Formula, Space group, Case, Method, Result
CsKH2, R3m, -, DFT-r2SCAN, V/N 26.9 Å³ per atom
NaMgAsO4, I-4, at 20 GPa, optB88-vdW, lowest optical phonon frequency at Γ (imaginary shown as negative) 211.3 cm^-1
Mg3BN3, P4/mmm, at 12 GPa, DFT-HSE06, theoretical VBM–CBM gap 1.29 eV
CuIrMg4Sn2, #187, -, DFT-PBEsol, K0 81 GPa
AgW5, #65, +1% biaxial strain in the (001) plane, DFT-r2SCAN, maximum first-shell bond length around tungsten 3.282 Å; out-of-plane strain ε⊥ for the (001) orientation -0.916 %
α-P2W, -, -1.5% biaxial strain in the (100) plane, DFT-r2SCAN, maximum first-shell bond length around phosphorus 2.740 Å; out-of-plane strain ε⊥ for the (100) orientation 0.893 %
Ge2SiSn, #6, +1% uniaxial strain along [010], DFT-HSE06, theoretical VBM–CBM gap 0.00 eV
GaHfZn, #74, -, DFT-r2SCAN, electronic density of states near the Fermi level (within about 0.2 eV) 0.505 states/eV per atom; direction-averaged ωp 3.922 eV; mean ρ0 × λ over crystal directions 14.60 10⁻¹⁶ Ω m²